Q: What does HSE06 give for SrCa2Po3 (Immm)?
A: The calculated least direct gap is 2.40 eV, the calculated band gap with spin-orbit coupling is 1.25 eV and the calculated least direct gap with spin-orbit coupling is 1.57 eV.